An O atom (bonded to 2 In and 2 Ga; 3.61 Å from the defect) at an O vacancy holding one H (charge -1; as H on metal; the missing O was bonded to 3 In and 1 Ga; nearest metals In at 1.6 Å, In at 1.8 Å, In at 2.2 Å, Zn at 3.5 Å and Ga at 3.6 Å) in InGaZnO₄ in the amorphous state was studied in r²SCAN (remark: not checked against measurements; a learned potential made the glass; metals trap two of the electrons, and in HSE06 such forms are almost never as stable as charge +1; without the cell's charged background, about 0.2 eV higher per unit of positive charge; with the core hole its sign may differ), where its initial-state O 1s core-level binding energy shift relative to the O average in the defect-free film equals -0.07 eV and its initial-state ΔBE(O 1s) vs. the same atom without the defect equals -0.26 eV.

Within r²SCAN, an O atom (bonded to 2 In, 1 Ga and 1 Zn; 2.97 Å from the defect) at an O vacancy (charge 0; the missing O was bonded to 1 In, 1 Ga and 2 Zn; nearest metals In at 1.5 Å, Zn at 2.2 Å, Zn at 2.3 Å, Ga at 2.7 Å and Zn at 3.5 Å) in amorphous InGaZnO_x (In/Ga/Zn molar ratio 1/1/2) (remark: not checked against measurements; a learned potential made the glass; with the core hole its sign may differ) is found to have an initial-state O 1s core-level binding energy shift relative to the O average in the defect-free film of 0.33 eV and an initial-state ΔBE(O 1s) vs. the same atom without the defect of 0.04 eV.

An O atom (bonded to 3 Ga; to 1 In and 3 Ga without the defect; 3.28 Å from the defect) at an O vacancy holding one H (charge -1; as H on metal; the missing O was bonded to 3 Ga; nearest metals Ga at 1.5 Å, Ga at 1.6 Å, Ga at 2.1 Å, Ga at 2.7 Å and Ga at 3.4 Å) in amorphous InGaZnO_x (In/Ga/Zn molar ratio 1/4/1) was studied in r²SCAN (remark: not checked against measurements; a learned potential made the glass; metals trap two of the electrons, and in HSE06 such forms are almost never as stable as charge +1; without the cell's charged background, about 0.2 eV higher per unit of positive charge; with the core hole its sign may differ), where its initial-state O 1s core-level binding energy shift relative to the O average in the defect-free film equals -0.04 eV and its initial-state ΔBE(O 1s) vs. the same atom without the defect equals -0.15 eV.

An O vacancy holding one H (charge +1) in non-crystalline In-Zn oxide of metal composition In:Zn = 1:3 was studied in r²SCAN (remark: not checked against measurements; a learned potential made the glass; without the cell's charged background, about 0.2 eV higher per unit of positive charge; with the core hole its sign may differ; some sites aren't minima in HSE06; some sites include a lasting rearrangement of the glass), where its average over 12 defect sites of the mean initial-state O 1s core-level binding-energy shift of O atoms within 4 Å of the defect, relative to the same atoms without the defect equals 0.09 eV, its minimum over 12 defect sites of the mean initial-state O 1s core-level binding-energy shift of O atoms within 4 Å of the defect, relative to the same atoms without the defect equals 0.03 eV and its initial-state O 1s binding energy shift (averaged over O atoms within 4 Å of the defect, relative to the same atoms in the defect-free structure, maximum of 12 sites) equals 0.15 eV.

Within r²SCAN, an O atom (bonded to 1 Ga and 3 Zn; 2.90 Å from the defect) at interstitial H (charge +1; as a hydroxyl; nearest metals Zn at 2.4 Å, In at 2.4 Å, Zn at 2.5 Å, Zn at 2.7 Å and Zn at 2.7 Å) in amorphous InGaZnO_x (In/Ga/Zn molar ratio 1/3/2) (remark: not checked against measurements; a learned potential made the glass; without the cell's charged background, about 0.2 eV higher per unit of positive charge; with the core hole its sign may differ) is found to have an initial-state O 1s core-level binding energy shift relative to the O average in the defect-free film of -0.16 eV and an initial-state ΔBE(O 1s) vs. the same atom without the defect of 0.33 eV.

Within r²SCAN, an O atom (bonded to 1 In and 2 Ga; 2.27 Å from the defect) at an O vacancy holding one H (charge +1; as H on metal; the missing O was bonded to 3 Ga; nearest metals Ga at 2.0 Å, Ga at 2.2 Å, Ga at 2.7 Å, Ga at 3.0 Å and Ga at 3.3 Å) in non-crystalline In-Ga oxide of metal composition In:Ga = 1:5 (remark: not checked against measurements; a learned potential made the glass; includes a lasting rearrangement of the glass; without the cell's charged background, about 0.2 eV higher per unit of positive charge; with the core hole its sign may differ) is found to have an initial-state O 1s core-level binding energy shift relative to the O average in the defect-free film of 0.33 eV and an initial-state ΔBE(O 1s) vs. the same atom without the defect of 0.65 eV.

Within r²SCAN, an O atom (of a hydroxyl; neighbours In at 2.21 Å (which has 5 O), In at 2.26 Å (6 O), In at 2.37 Å (6 O); H at 0.966 Å; 0.97 Å from the defect) at interstitial H (charge +1; as a hydroxyl; nearest metals Ga at 2.7 Å, In at 2.8 Å, In at 2.8 Å, In at 2.8 Å and Zn at 2.9 Å) in amorphous InGaZnO_x (In/Ga/Zn molar ratio 3/1/2) (remark: not checked against measurements; a learned potential made the glass; includes a lasting rearrangement of the glass; without the cell's charged background, about 0.2 eV higher per unit of positive charge; with the core hole its sign may differ) is found to have an initial-state O 1s core-level binding energy shift relative to the O average in the defect-free film of 1.29 eV and an initial-state ΔBE(O 1s) vs. the same atom without the defect of 0.68 eV.

Within r²SCAN, an O atom (of a hydroxyl; neighbours Zn at 1.98 Å (which has 5 O), Zn at 1.99 Å (4 O); H at 0.973 Å; 0.97 Å from the defect) at interstitial H (charge -1; as a hydroxyl; nearest metals Zn at 2.2 Å, Zn at 2.4 Å, Zn at 2.4 Å, Ga at 2.6 Å and In at 2.9 Å) in amorphous InGaZnO_x (In/Ga/Zn molar ratio 1/1/4) (remark: not checked against measurements; a learned potential made the glass; it may ionize in a larger cell; metals trap two of the electrons, and in HSE06 such forms are almost never as stable as charge +1; without the cell's charged background, about 0.2 eV higher per unit of positive charge; with the core hole its sign may differ) is found to have an initial-state O 1s core-level binding energy shift relative to the O average in the defect-free film of 0.43 eV and an initial-state ΔBE(O 1s) vs. the same atom without the defect of 0.14 eV.